Within r2SCAN+DMFT at 600 K with J = 0.95 eV and a fixed double counting, paramagnetic, AlCMn₂ in P6₃/mmc (j: 0.95, double counting: fixed, bands: r2scan, kelvin: 600) is found to have an energy gap from paramagnetic DMFT of 0.0 eV, a largest long-lived local moment along one axis in paramagnetic DMFT of 1.80 μ_B and a maximum root-mean-square z component of the instantaneous local moment in DMFT of 2.58 μ_B.
Within PBEsol+DMFT at 600 K with J = 0.7 eV and a fixed double counting, paramagnetic, Fe₅Ge₃Nb₄ in C2/m (j: 0.7, double counting: fixed, bands: pbesol, kelvin: 600) is found to have an energy gap from paramagnetic DMFT of 0.0 eV, a DMFT mass enhancement 1/Z of 2.09, a DMFT electronic specific heat coefficient per formula unit of 108.1 mJ/(mol K²), a largest long-lived local moment along one axis in paramagnetic DMFT of 0.99 μ_B and a maximum root-mean-square z component of the instantaneous local moment in DMFT of 1.96 μ_B.
TmFePd6 in Fm-3m (double counting: fixed, bands: pbesol, kelvin: 600) was studied in PBEsol+DMFT at 600 K with a fixed double counting, paramagnetic (remark: 4f levels left out; 4f moments left out), where its energy gap from paramagnetic DMFT equals 0.0 eV, its largest long-lived local moment along one axis in paramagnetic DMFT equals 3.10 μ_B and its maximum root-mean-square z component of the instantaneous local moment in DMFT equals 3.20 μ_B.
Fe11Co2Rh3 in Pm-3m (double counting: fixed, bands: r2scan, kelvin: 600) was studied in r2SCAN+DMFT at 600 K with a fixed double counting, paramagnetic, where its energy gap from paramagnetic DMFT equals 0.0 eV, its largest long-lived local moment along one axis in paramagnetic DMFT equals 2.41 μ_B and its maximum root-mean-square z component of the instantaneous local moment in DMFT equals 2.68 μ_B.